First-principles data

## GdNiZn (P-62m)
r²SCAN results
ρ: 8.71 g/cm^3
energy relative to competing phases: 6 meV/atom
E_coh per atom: 3.76 eV/atom
density of states at the Fermi energy: 0.69 per eV per atom

## AgZn2GaSe4 (I-42m, no. 121)
DD-r2SCANH with spin-orbit coupling results
calculated band gap Eg: 2.08 eV

## MAX-phase Hf2SnN, (10-12) facet
PBEsol results
specific surface energy: 1.62 J/m²

## In8(AsBrF5)(AsF6)7 (P1)
r²SCAN results
ΔEf: -2.21 eV/atom

## Be7PbSn8As16 (I-4, no. 82)
r2SCAN, harmonic results
min. optical phonon freq. at Γ (DFT-r2SCAN, neg. if imag.): 26 cm-1
highest Γ-point phonon frequency without LO-TO splitting (r2SCAN): 501 cm-1
r2SCAN frequency of the softest cell-doubling mode (imaginary shown as negative): 16 cm-1
largest-magnitude imaginary frequency in the r2SCAN phonon spectrum (shown as negative, 0 if none): 0 cm-1
max. phonon freq. (r2SCAN): 501 cm-1
mean vibrational frequency from the r²SCAN functional: 212 cm-1

## Hf2ZrN2 (P-3c1)
r²SCAN results
bulk modulus K: 218 GPa

## carlfriesite (CaTe3O8)
HSE06 results
calculated band gap Eg: 3.69 eV

## SrCa26(O2)27 (I4/mmm, no. 139)
HSE06 results
calculated band-gap energy (incl. SOC): 5.01 eV